Calculated properties

At the r2SCAN meta-GGA level, a silicon-on-nitrogen substitution in molybdenum nitride (Mo2N) (I4_1/amd) (chemical potentials bounded by the elemental phases or spontaneous vacancy formation, competing compounds not considered) (remark: not checked against measurements; the host's order may not be its lowest; the perfect host can distort, which makes this less sure) shows a solution energy of Si under Mo-rich conditions, relative to bulk Si of 3.75 eV and a solution energy of Si under N-rich conditions, relative to bulk Si of 3.79 eV.